Simulation summary

formula, space group, system, method, remark, result, experiment
YSc2GaN, "P4/mmm, tetragonal", "neutral O interstitial, supercell of 30 atoms", r²SCAN, -, greatest distance moved by any host atom 0.389 Å, -
Mg3V2O8, "Cmce, orthorhombic", "vanadium-site Au, on 1 of 4 sublattice sites", HSE06, "doubtful: the moment doesn't fit the electron count, so bands are partly filled on this k-mesh", theoretical largest gap near EF 1.876 eV; theoretical gap between the highest occupied and lowest unoccupied levels 0.000 eV; net spin magnetisation per cell 1 Bohr magnetons; maximum spin magnetic moment on a single atom 0.301 Bohr magnetons, "undoped Mg3V2O8 (Cmce): optical gap 3.85 eV (fundamental absorption boundary, optical absorption)"
La2Zr2GeO9, C2/m, "neutral Zr-on-La antisite (14-fold site), 28-atom cell, from the pure elements", PBEsol, -, defect formation energy 2.91 eV, -
Ba2SrCa, P4mm, "(110) surface, 13.5 Å film", PET-OMat-S (machine-learned potential), -, specific surface energy 0.24 J/m2, -
Hf2SnSe6, "P-31m, trigonal", "2D slab, 1-layer slab", HSE06+D3, -, EA 5.50 eV, -
In2AlSb3(010), "Imm2, orthorhombic", film 13.6 angstroms in thickness, HSE06@PBE, -, IP 4.85 eV, -
ordered K1.5Na0.5O, "P-3m1, trigonal", -, PBEsol, -, me* 0.35 m0, -
L12 Ni3Ge, Pm-3m, "(111) surface, 8.1 Å film", r²SCAN, -, density of states N(E) averaged over approximately EF ± 0.2 eV 1.189 states/eV per atom, -
FeCo5, "P-62m, hexagonal", "Fe-site Mn, on 1 of 6 sublattice sites", r²SCAN, -, ΔE_sub 0.18 eV, -
AgCd2GaO4, "I-42m, tetragonal", -, HSE06, doubtful: it includes the strain energy of another functional's geometry, ΔHf -1.13 eV/atom, -
ZrMnGe2(100), "P4/nmm, tetragonal", film 11.2 angstroms in thickness, r²SCAN, "doubtful: the cells may be in different spin or electronic states, so their differences needn't come from the stated change", specific surface energy 1.68 J/m2, -
Sc3Pt2Zn9, "C2/m, monoclinic", "neutral vacant Sc site (next to 4 Pt and 12 Zn), supercell of 28 atoms", HSE06, -, density of states N(E) averaged over approximately EF ± 0.4 eV 0.382 states/eV per atom, -